crystal; space group; case; method; remark; result
zirconium boride; P6/mmm; Li in solid solution, rich limits from the elemental reference phases or the onset of spontaneous vacancy formation, neglecting secondary compound phases; RPBE on r²SCAN geometries; "the same calculation in r2SCAN missed its lab check; may not be converged with the cell's size; this route is in doubt"; "equilibrium activation energy of diffusion by Zr vacancies, from its most stable site (Zr-rich) 9.78 eV; equilibrium activation energy of diffusion by Zr vacancies, from its most stable site (B-rich) 6.79 eV"
cleavage of AlHBr₂* into AlBr₂* + H* on a D0₂₃ ZrAl₃(110) slab terminated by Al; -; -; harmonic transition-state theory on RPBE//rev-vdW-DF2; -; "log10 of the forward rate constant in s⁻¹ (200 °C) 10.6; log10 of the forward rate constant in s⁻¹ (300 °C) 11.1; log10 of the forward rate constant in s⁻¹ (400 °C) 11.5; log10 of the backward rate constant in s⁻¹ (300 °C, per site at unit coverages) 11.6; log10 of the reaction probability per collision from the gas (300 °C) 0.0"
wurtzite Ga₀.₆₇Sc₀.₃₃N(0001) film sandwiched between two Au(111) electrodes under short-circuit boundary conditions; -; 8 cation planes thick, ordered alloy with zigzag chains of the rarer cation, fcc Au strained to fit the film, abrupt single-domain model, at the interface the polarization points away from; r²SCAN+rVV10; not checked against measurements; "distance from the film's outermost cations to the electrode's first plane 2.76 Å; buckling of the electrode's first plane 0.33 Å; Bader charge of the nearer half of the electrode 1.42 e/nm²; mean Bader charge of the film's outermost N -1.47 e; greatest height of the film's N beyond its outermost cations 0.60 Å"
clean GaN(10-10); -; "reaction PH3(g) → PH2* + H* (dissociative adsorption; PH2 goes to the Ga atom and H to the N atom) at two top atoms that face each other across a trough (bare Ga and bare N), 1.32 nm² cell"; rev-vdW-DF2//r²SCAN+rVV10; r2SCAN+rVV10 missed its lab check on barriers; "activation barrier (from the adsorbed state) 0.25 eV; transition-state energy (relative to the separated reactants) -0.67 eV; reverse barrier 1.04 eV"
[WO₂Cl(OH)₂(H₂O)]⁻/[WOCl(OH)₄]²⁻ redox couple in water; -; -; PBE0-D3(BJ)/SMD//B3LYP-D4 with 12 explicit outer waters; the method's mean absolute error on like measurements is 0.19 V; standard reduction potential vs SHE -0.92 V
the aqueous oxidation of the In-P bond of In(OH)2(H2O)-PH2 (a cluster model of InP) by H2O2 with H3O⁺; -; 3 further explicit waters, etchant at 1 mol/L, its parts already together, multistep oxidation; LC-ωPBE-D3(BJ)/SMD//B3LYP-D4; "this method missed its lab check; the change with temperature is unreliable; the metal has fewer neighbors than in many solids, so may react far more easily than its film; the metal may hold too few waters; ωB97M-V's barriers on metals are below measured ones"; log10 of the Eyring rate per bond in s⁻¹ (80 °C, 1 mol/L of preassociated etchant) -5.6
hafnon (hafnium(IV) silicate); -; substitutional carbon impurity at the oxygen site (C_O); r²SCAN with HSE06 band edges; the host's gap may be too narrow; "transition level above valence band (+1/0) 2.67 eV; transition level below conduction band (+1/0) 4.57 eV"
a-In-Zn-O (cation ratio In:Zn = 1:2); -; "O atom (bonded to 2 In and 2 Zn; 3.95 Å from the defect) at an O vacancy holding one H (charge +1; as H on metal; the missing O was bonded to 3 In and 2 Zn; nearest metals Zn at 1.9 Å, In at 2.1 Å, In at 2.5 Å, In at 2.7 Å and Zn at 2.7 Å)"; r²SCAN; "such values missed their lab check; a learned potential made the glass"; "quadrupole coupling C_Q of ¹⁷O -3.31 MHz; field-gradient asymmetry η 0.73"
α-cristobalite SiO₂(101) with 4.9 × 10¹⁴ F atoms per cm²; -; ligand transfer F* + B(OCH3)3 → OCH3* + BF(OCH3)2, which hands OCH3 to a top Si atom (originally bonded to 3 O and 1 F), in-plane supercell area: 1.63 nm2; r²SCAN+rVV10; -; "Bader charge of the reacting Si atom at the transition state 3.37 e; Bader charge of the reacting F atom at the transition state -0.85 e; Bader charge of the reacting B atom at the transition state 2.44 e; Bader charge of the reacting O atom at the transition state -1.46 e"
isolated Ru(ads) at step B (triangular microfacet) of Ag(111); -; -; r²SCAN+rVV10; "this method missed its lab check on metal adatoms; one such structure, met by chance"; adsorption energy from the free atom, once it has entered or rearranged the surface -3.979 eV
clean Rh(111) surface after uptake of 4.0 I atoms/nm²; -; removal of one surface atom as Rh(g), in-plane supercell area: 0.75 nm2; RPBE//r²SCAN+rVV10; "not checked against measurements; an upper bound; r2SCAN+rVV10's magnetism here may be an artefact"; removal energy (at the easiest site found, with any ligands taken from the surface) 5.94 eV
GeSe with an amorphous structure; -; reaction Ge-Ge + H2O → Ge-OH + H-Ge of one molecule with one Ge-Ge bond, scission of a representative 2.56 Å Ge–Ge bond, attacked end attached to 1 Se and 2 Ge, leaving end to 1 Se and 3 Ge at 98°, 128° and 132° relative to the scissile bond; r²SCAN+rVV10; "not checked against measurements; a learned potential made the glass; other bonds change too; includes a lasting rearrangement of the glass"; energy of the molecule beside the bond before it reacts (relative to the free gas and the empty glass) -0.11 eV
a single Ga adatom on bare NiSi(010), in the setting Pnma, whose b is the shortest axis; -; -; rev-vdW-DF2; "the same calculation in r2SCAN+rVV10 missed its lab check on metal adatoms; probably depends on the cell's size; the thin slab distorts; the surface is metastable, as it has a lower form"; adsorption energy from the free atom (negative if bound) -3.456 eV
a-In-Zn-O (cation ratio In:Zn = 1:5); -; "O atom (bonded to 1 In and 3 Zn; 3.95 Å from the defect) at an O vacancy (charge 0; the missing O was bonded to 2 In and 2 Zn; nearest metals Zn at 1.7 Å, In at 1.9 Å, In at 2.3 Å, Zn at 2.3 Å and Zn at 2.9 Å)"; LAK on r²SCAN geometries; "such values missed their lab check; a learned potential made the glass; it may ionize in a larger cell"; quadrupole coupling C_Q of ¹⁷O 3.01 MHz
CCCHC(C)O* dissociating to CHCC* + CCO* on Al/Cu-terminated η2 CuAl(001) in the b < c < a axis convention; -; -; harmonic transition-state theory on rev-vdW-DF2; "this method missed its lab check on barriers; a much lower path may exist"; log10 of the backward rate constant in s⁻¹ (300 °C, per site at unit coverages) 7.3
a-In–Ga–Zn–O with cation ratio In:Ga:Zn = 2:1:2; -; "O atom (bonded to 1 In and 2 Ga; 2.60 Å from the defect) at an O vacancy with one H 2.9 Å away (charge -1; as H on metal; the missing O was bonded to 2 Ga and 1 Zn; the metals nearest to the vacant site are In at 2.1 Å, In at 2.1 Å, Zn at 2.2 Å, Zn at 3.3 Å and Ga at 3.4 Å)"; HSE06 on r²SCAN geometries; "such values missed their lab check; a learned potential made the glass; it may ionize in a larger cell; metals trap two of the electrons, and in HSE06 such forms are almost never as stable as charge +1; includes a lasting rearrangement of the glass"; quadrupole coupling C_Q of ¹⁷O 5.20 MHz